Computed values

When cleavage fracture on (10-10) planes in tantalum(III) nitride (P-62m) (ε-phase structure, cut between atomic planes 1.50 Å apart, with Ta and N outermost on one side and Ta on the other) is calculated with r²SCAN (remark: r2SCAN probably overstates the clean faces' magnetism), the unrelaxed E_sep (opening δ = 1.05 Å) is 4.782 J m⁻², the unrelaxed E_sep (opening δ = 1.4 Å) is 5.792 J m⁻², the unrelaxed E_sep (opening δ = 1.9 Å) is 6.471 J m⁻², the unrelaxed E_sep (opening δ = 2.6 Å) is 6.851 J m⁻², the unrelaxed E_sep (opening δ = 3.6 Å) is 7.088 J m⁻² and the decohesion energy for complete rigid separation is 7.210 J m⁻². When cleavage along a (100) plane doped with Ti at Cu sites in copper (Fm-3m) (3.92 Ti per nm² or 1 per 4 primitive cells of the plane, neutral cell, cut between atomic planes 1.79 Å apart) is calculated with r²SCAN, the unrelaxed E_sep (opening δ = 0.25 Å) is 0.260 J m⁻², the unrelaxed E_sep (opening δ = 0.45 Å) is 0.650 J m⁻², the unrelaxed E_sep (opening δ = 0.65 Å) is 1.120 J m⁻², the unrelaxed E_sep (opening δ = 0.9 Å) is 1.694 J m⁻², the unrelaxed E_sep (opening δ = 1.4 Å) is 2.595 J m⁻² and the unrelaxed E_sep (opening δ = 2.2 Å) is 3.326 J m⁻². We ran r²SCAN on cleavage fracture on (010) planes in titanium monosilicide (Pnma) (FeB-type structure, axes b < c < a, cut between atomic planes 1.82 Å apart, with Ti and Si outermost on both sides) and found that its unrelaxed E_sep (opening δ = 0.15 Å) is 0.137 J m⁻², its unrelaxed E_sep (opening δ = 0.3 Å) is 0.480 J m⁻², its unrelaxed E_sep (opening δ = 0.45 Å) is 0.937 J m⁻², its unrelaxed E_sep (opening δ = 0.6 Å) is 1.439 J m⁻², its unrelaxed E_sep (opening δ = 0.8 Å) is 2.091 J m⁻² and its unrelaxed E_sep (opening δ = 1.05 Å) is 2.767 J m⁻².